Task: estimate the PBEsol result for ZnFe₂Y (R3m, rhombohedral).
Answer: polycrystalline longitudinal sound velocity 5.029 km s⁻¹, polycrystalline shear wave velocity 2.707 km s⁻¹ and Debye temperature derived from elastic moduli 353.4 K

Task: estimate the PET-MAD-S 1.6 (machine-learned potential) result for In₄SbP₃ (Cm, monoclinic).
Answer: polycrystalline longitudinal sound velocity 4.340 km s⁻¹, polycrystalline shear wave velocity 2.340 km s⁻¹ and Debye temperature derived from elastic moduli 256.6 K

Q: What does PBEsol give for zinc oxide (ZnO) (F4̄3m, cubic)?
A: The polycrystalline longitudinal sound velocity is 5.876 km s⁻¹, the polycrystalline shear wave velocity is 2.610 km s⁻¹ and the Debye temperature derived from elastic moduli is 384.6 K.
In the lab, ZnO (P63mc) shows a Debye temperature of 416 K. In the lab, ZnO (hexagonal, point group 6mm, P63mc) shows a longitudinal speed of sound of 6400 m/s, or 6.4 km/s (single crystal, extensional mode). In the lab, ZnO (wurtzite, P63mc) shows a transverse speed of sound of 2.833 km/s (single crystal, 293 K, Hill average from single-crystal constants, ultrasonic pulse).

Q: What does PBEsol give for Ir₂Ta (Cmcm, orthorhombic)?
A: The polycrystalline longitudinal sound velocity is 4.979 km s⁻¹, the polycrystalline shear wave velocity is 2.689 km s⁻¹ and the Debye temperature derived from elastic moduli is 361.4 K.